Cs2Li2ThTe4 (space group C2/m) by r2SCAN+rVV10 -> hole mass (along b) 1.0 m_e, hole mass (at 2° from a) 1.1 m_e, hole mass (at 2° from the normal to the ab plane) 6.2 m_e
Br6MgNpRb (space group P-31c, no. 163) by r2SCAN+U -> net magnetic moment 0.4 μB/atom
Ag4Au2Sn (space group C2/m, no. 12) by r2SCAN -> interband ε2 (0.5 eV) 43, interband ε2 (0.75 eV) 46, interband ε2 (1 eV) 43, interband ε2 (1.25 eV) 32, interband ε2 (1.5 eV) 31, interband ε2 (2 eV) 18
B2BaHfO6 (space group R-3, no. 148) by r2SCAN -> energy above hull 0.0 meV/atom, cohesive energy 6.99 eV/atom, density 5.53 g/cm³, formation energy with spin-orbit coupling -3.205 eV/atom